{"compound": "a bilayer of SnSSe (Se-Sn-S from the bottom) on SnS2 in AbC CaB stacking", "system": "sites lettered from the bottom, anions in capitals, strained to a common lattice", "method": "r²SCAN+rVV10", "remark": "not checked against measurements", "total energy relative to the AbC AbC-stacked bilayer [meV per unit cell]": 74.15, "interlayer distance between facing atomic planes [angstrom]": 3.825, "electrostatic potential jump from the vacuum below to the vacuum above [mV]": -319.5}
{"compound": "the reaction NiCp(NO)* → Ni(Cp)* + NO* on Al/Ni-terminated NiAl(110) precovered with 2.1 CH3CH(CH2)CH3 per nm²", "system": "0.94 nm² cell", "method": "harmonic transition-state theory on optB88-vdW//rev-vdW-DF2", "remark": "the same calculation in rev-vdW-DF2 missed its lab check on clean surfaces' barriers; may be too fast, as any rise to the separated fragments isn't counted", "base-10 logarithm of the forward reaction rate constant in s⁻¹ at 200 °C": 5.0, "base-10 logarithm of the forward reaction rate constant in s⁻¹ at 300 °C": 6.4, "base-10 logarithm of the forward reaction rate constant in s⁻¹ at 400 °C": 7.4, "log10 of the probability of reaction per impinging gas molecule at 300 °C, provided the layer does not block it": 0.0}
{"compound": "amorphous Ga2O3", "system": "H atom (neighbours Ga at 1.63 Å (which has 3 O), Ga at 1.83 Å (4 O); nearest O at 2.41 and 2.46 Å) at interstitial H (charge -1; as H on metal; nearest metals Ga at 1.6 Å, Ga at 1.8 Å, Ga at 3.3 Å, Ga at 3.3 Å and Ga at 3.4 Å)", "method": "HSE06 on r²SCAN geometries", "remark": "such values missed their lab check, which had only other elements; a learned potential made the glass; usually not the lowest form at this charge", "nuclear quadrupole coupling constant C_Q of ²H [MHz]": 0.082, "EFG tensor asymmetry": 0.19}
{"compound": "amorphous indium gallium oxide with an atomic In:Ga ratio of 1:5", "system": "O atom (of a hydroxyl; neighbours Ga at 1.91 Å (which has 5 O), Ga at 1.96 Å (5 O); H at 0.986 Å; 0.99 Å from the defect) at interstitial H (charge -1; as a hydroxyl; nearest metals Ga at 2.4 Å, Ga at 2.5 Å, Ga at 2.5 Å, Ga at 2.7 Å and Ga at 2.8 Å)", "method": "r²SCAN ΔSCF", "remark": "a learned potential made the glass; metals trap two of the electrons, and in HSE06 such forms are almost never as stable as charge +1; without the cell's charged background, about 0.2 eV higher per unit of positive charge", "O 1s chemical shift in binding energy, referenced to the average of all O sites in the defect-free film [eV]": 1.26}
{"compound": "amorphous phase of In-Ga-Zn-O with 1:3:6 cation stoichiometry", "system": "O atom (bonded to 2 Ga and 1 Zn; 3.63 Å from the defect) at an O vacancy holding one H (charge -1; as H on metal; the missing O was bonded to 4 Zn; nearest metals Zn at 1.6 Å, Zn at 1.8 Å, Zn at 1.8 Å, Zn at 2.3 Å and Zn at 3.1 Å)", "method": "LAK on r²SCAN geometries", "remark": "such values missed their lab check; a learned potential made the glass; metals trap two of the electrons, and in HSE06 such forms are almost never as stable as charge +1; the sign means little, as η is near 1", "¹⁷O quadrupole coupling C_Q (eQV_zz/h) [MHz]": -4.48}
{"compound": "the gas-phase ligand exchange Ni(Me-amd)2 + BH3 → NiH(Me-amd) + BH2N(C(CH3)(NCH3))(CH3)", "system": "Me-amd: N,N'-dimethylacetamidinate", "method": "PW6B95-D3(BJ)//ωB97X-D3(BJ)", "remark": "not checked against measurements", "molar reaction enthalpy Δ_rH at T = 298 K [kJ/mol]": -9.0}
{"compound": "C", "space_group": "Fd-3m", "system": "Te on C's site, charge +2", "method": "PBEsol (partly with r²SCAN force constants) + T-matrix", "remark": "not checked against measurements; from a small supercell, whose images affect the defect strongly", "lowest resonance frequency in phonon scattering from the phase shifts, including broad resonances [THz]": 6.5}
{"compound": "bare (111) surface of cubic bixbyite Y₂O₃", "system": "etch step *OH + *OH → *O + H2O(g) (H2O forming from OH and a neighbouring OH; once the site has reacted with 2 HBr), 1.94 nm² cell", "method": "r²SCAN+rVV10", "remark": "not checked against measurements; the initial surface may have a lower form; the saddle may be that of another motion", "reaction barrier [eV]": 2.20, "backward activation energy E_a,b (adsorbed products as reference) [eV]": 0.07}
{"compound": "bilayer of BiTeBr (Te-Bi-Br from the bottom) on BiTeBr (Br-Bi-Te from the bottom) in AcB AcB stacking", "system": "sites lettered from the bottom, anions in capitals", "method": "rev-vdW-DF2", "remark": "not checked against measurements", "calculated bandgap energy [eV]": 1.11}
{"compound": "Mo(C₆H₆)₂ adsorption on OH- and H-covered Si(100)-2×1, one OH and one H per dimer, all OH on the same side of the row", "system": "coverage 0.85 per nm², intact", "method": "HSE06-D3//r²SCAN+rVV10", "remark": "not checked against measurements; the surface is metastable, as it has a lower form", "energy of adsorption, negative when adsorption is favorable [eV]": -0.93}
{"compound": "alpha-Al₂O₃", "space_group": "R3̄c", "system": "Mn replacing Al (Mn_Al), charge 0, spin 2, about C1 symmetry, nucleus: O with 3 Al at 1.83 to 1.94 Å and 1 Mn at 1.96 Å, 1.96 Å from the atom with the most spin", "method": "r²SCAN on HSE06 geometries", "remark": "in a test radical the isotropic part was over 25% off the all-electron value", "isotropic ¹⁷O hyperfine constant A_iso [MHz]": -11.1, "¹⁷O anisotropic hfi parameter (A∥ − a)/2 [MHz]": -1.15}
{"compound": "transfer of one hydrogen atom from adsorbed Mo(NH₂)(CO)₄ to the Mo/N-terminated β-Mo₂N(001) surface to leave adsorbed Mo(NH)(CO)₄", "method": "harmonic transition-state theory on RPBE//rev-vdW-DF2", "remark": "the barrier may be far too high, as the path may not begin at the reactant's lowest pose", "log10(k_rev/s⁻¹) at 300 °C, per site at unit coverages": 2.6}
{"compound": "RuTi", "space_group": "Pm-3m", "system": "K migration by the vacancy mechanism, on Ti's site, paired with a vacancy of Ti, rich limits set by the pure elements or spontaneous vacancies, ignoring other compounds", "method": "DFT (r2SCAN)", "remark": "this method missed its lab check; may not be converged with the cell's size; an upper bound; diffusion in real samples may be far faster", "diffusion activation energy at the equilibrium vacancy concentration under Ru-rich conditions [eV]": 4.64, "diffusion activation energy at the equilibrium vacancy concentration under Ti-rich conditions [eV]": 6.34}
{"compound": "interstitial oxygen near the interface between amorphous La₂O₃ and the underlying amorphous SiO₂", "system": "3.2 Å into the amorphous La2O3 from interface 1, bonded to 4 La + 1 O at charge +2, bonded to 4 La at charge -2, Fermi level at the VBM of amorphous La2O3, against O2 molecules", "method": "hybrid DFT (HSE06)", "remark": "one site in one model; includes a wider rearrangement of the stack; the defect moves or rebonds away from this site; not converged with the cell's size; not checked against measurements", "formation energy, charge state +2 [eV]": -3.13, "formation energy, charge state +1 [eV]": -1.00, "formation energy, charge state 0 [eV]": 0.09}
{"compound": "m-HfO₂", "system": "pair made of an O vacancy defect and Sc replacing Hf (Vac_O–Sc_Hf), charge -1, on the O site with 4 Hf at 2.14 to 2.25 Å, atom: Sc with 6 O at 2.06 to 2.31 Å, part of the defect", "method": "PBEsol ΔSCF on r²SCAN geometries", "remark": "such values missed their lab check, which had only other elements", "Sc 2p core-level binding energy shift relative to substitutional Sc on the Hf site in charge state -1 [eV]": -0.72}
{"compound": "single gold adatom at an A-type step, with its square microfacet, on Os(0001)", "method": "transition-state theory on RPBE with r²SCAN+rVV10's prefactor", "remark": "the same calculation in r2SCAN+rVV10 missed its lab check on barriers", "terrace site-to-site jump frequency per path at 25 °C [s⁻¹]": 9e+09, "terrace site-to-site jump frequency per path at 100 °C [s⁻¹]": 2.3e+10}